[PBE] ZrAlN (P31m): density ρ = 5.343 g/cm³, average nearest-neighbor distance = 2.129 Å, cell length a = 5.304 Å, cell parameter along the c axis = 5.059 Å, average nearest-neighbor distance at the 3-coordinate Zr site = 2.378 Å
[PBE] AgScV2O6 (P4/mmm) (remark: doubtful: it includes the strain energy of another functional's geometry): ΔEf = -2.17 eV/atom